When the band of the rock of SiH3 bonded to O (2 modes per cell) at the reacting site after the step Hf-O-H* + SiH3(NiPr2) → Hf-O-SiH3* + HNiPr2 (earlier: HfCl4 binds at O-H and loses Cl as HCl, then H2O replaces the grafted group's Cl with OH, releasing HCl (three times)) on α-cristobalite SiO2(101) surface with 4.9 single silanol groups per nm² (1.6 nm² cell) is calculated with r²SCAN+rVV10 (remark: the product may have lower forms), the band composition (share of the assigned motion) is 78 %.